Calculated properties

β-N4Si3, aluminum–oxygen defect pair (Al(Si)–O(i)), charge +1, spin 1, about C1 symmetry, nucleus: N with 2 Si at 1.77 to 1.78 Å and 1 Al at 1.88 Å, with the most spin by HSE06 -> isotropic part of the nitrogen-14 hyperfine tensor 11.9 MHz, dipolar hyperfine coupling T of ¹⁴N (A∥ = A_iso + 2T) 16.4 MHz, ¹⁴N nuclear quadrupole coupling constant 3.66 MHz, quadrupolar asymmetry parameter η_Q 0.47, N↑ − N↓ in the atom's Voronoi cell 0.658 electrons, local s-channel spin population (PAW-sphere projection) 0.017 electrons